We ran r2SCAN on monoclinic CuAl3O6 in #8 and found that its magnetization M is 0.0 μB per atom.
We ran r2SCAN on the (0 1 0) face of monoclinic Hf7Pd35Te12 in #12 and found that its electron work function is 4.6 eV.
When the neutral O vacancy in orthorhombic BeScAlO4 in #62 is calculated with r2SCAN, the total magnetic moment change ΔM upon vacancy formation is 0.00 Bohr magnetons.
When HfRu8Si7 in P4/mmm is calculated with r2SCAN, the volume per atom is 13 Å3/atom.
When tetragonal CuMg2AlTe4 in #121 is calculated with r2SCAN+rVV10, the shear modulus is 18 GPa and the E-modulus is 47 GPa.
We ran HSE06+D3 on triclinic InPSe2S2 in #1 and found that its magnetization M is 0.0 μB per atom.
We ran PBEsol on tetragonal Ba3Ge4 in #136 and found that its B_0 is 40 GPa.
When rhombohedral Co3Ge2 in #166 is calculated with r2SCAN, the formation energy per atom is 0.0 eV/atom.